DFT results

With HSEsol, we obtain for the (010) surface of Bi3InS6 (P21/m) (4.0 Å film) an electron affinity χ of 3.98 eV.
Calculations on the orthorhombic lead hexafluorozirconate(110) surface (Cmme) (12.5 Å film) with r²SCAN yield an electron affinity χ of 2.99 eV.
Calculations on a sheet of rhombohedral Th₂S₂SeH₂ (R3̄m) (2 layers) with r2SCAN+rVV10 yield an electron affinity χ of 4.44 eV.
Calculations on the tetragonal In₄AlPAs₄(100) surface (I4̄m2) (8.4 Å film) with HISS yield an electron affinity χ of 3.71 eV.
With BLYP, we obtain for the trigonal Rb₂NaIrCl₆(112̄0) surface (P3̄m1) (14.0 Å film) an electron affinity χ of 3.16 eV.
Calculations on the tetragonal Cs₃Ag₂Cl₃Br₂(100) surface (I4/mmm) (7.7 Å film) with BEEF-vdW yield an electron affinity χ of 2.98 eV.
With HSE, we obtain for the (11-20) surface of CoSb2O6 (P-31m) (10.4 Å film) (remark: not the ground state) an electron affinity χ of 5.77 eV.
Calculations on a sheet of rhombohedral TeSe₂ (R3̄m) (1 layer) with PBEsol+D3(BJ) yield an electron affinity χ of 5.22 eV.